First-principles data

Formula; Symmetry; measured; Theory; Calculated bandgap energy [eV]
AgGaTeSe; #24; -; G0W0 with spin-orbit coupling; 1.23
scheelite-type YVO4; I41/a; YVO4 (I41/amd): band gap 3.8 eV; HSE06; 4.40
InS; #58; band gap 2.07 eV (orthorhombic, 4.2 K); r2SCAN; 1.79
Ta₃AlC₂ MAX phase; -; -; r2SCAN; 0.00
AlAsO₄; #82; -; HSE06; 6.61
chalcopyrite-type LiPN₂; -; -; DD-RSH-CAM; 6.31
Sc₃AlO₆; #206; -; HSE06; 4.80
YBiO₄; #13; -; G0W0 with spin-orbit coupling; 2.29